1. La3AgAu3 (Imm2): DFT-r2SCAN colour CIELAB (L*) 78, colour CIELAB (a*) 4, colour CIELAB (b*) 8, colour CIELAB (C*) 8
2. CaFePoO₆ (P3̄1c): r²SCAN+U mean Bader charge (Ca) 1.68 e, mean Bader charge (Fe) 1.98 e, mean Bader charge (Po) 2.99 e, mean Bader charge (O) -1.11 e
3. IrCu5Zn6 (Cmmm): DFT-r2SCAN electrons per atom (filled shells, Ir 5d) 8.6, band centre from the Fermi level (filled shells, Ir 5d) -2.72 eV, electrons per atom (filled shells, Cu 3d) 9.8, band centre from the Fermi level (filled shells, Cu 3d) -3.41 eV, electrons per atom (filled shells, Zn 3d) 10, band centre from the Fermi level (filled shells, Zn 3d) -7.76 eV
4. CoFeF₅ (Immm): r²SCAN+U mean field temperature 318 K, Curie Weiss temperature -360 K
5. Rb₄ScNp₃Te₈ (R3̄m): r²SCAN+rVV10 energy of formation -1.43 eV/atom
6. Mg₄ZnIn₄ (I4/mmm): DFT-r2SCAN mean Bader basin volume (Mg) 8.4 Å³, mean Bader basin volume (Zn) 27.6 Å³, mean Bader basin volume (In) 34.5 Å³
7. Ca₂Rh₃Ga (R3̄m): DFT-r2SCAN highest NQR line (Ga) 16.8 MHz
8. Rb2UCl6 (C2/m): r²SCAN+U shifted to the HSE06 gap onset of direct absorption at 1 per μm 4.95 eV, calculated onset above band gap 1.73 eV, onset of direct absorption at 10 per μm 5.55 eV, direct absorption at 589 nm 0.00 per μm, efficiency of an ideal solar cell 0.5 μm thick by direct absorption 0.3 %
9. Mg₈Rh₂Cu (C2/m): DFT-r2SCAN nearest neighbours (Mg–Rh) 2.66 Å, nearest neighbours (Mg–Cu) 2.73 Å
10. LaCeMn₂Sb₂O₂ (P4mm): DFT-r2SCAN effective density of valence states at 300 K 2.4e+20 per cm³, distance to the next valence band of its spin 0.42 eV, distance to the valence top of the other spin 0.45 eV
11. TaSbF₁₀ (P1̄): r²SCAN+SOC valence spin splitting 0.00 meV, valence spin splitting coefficient α 0.00 eV Å, conduction spin splitting 0.00 meV, conduction spin splitting coefficient α 0.00 eV Å
12. Rb₃La₂NpS₆ (C2/m): r²SCAN+rVV10 hole mass (along a) 18 m_e, hole mass (along b) 23 m_e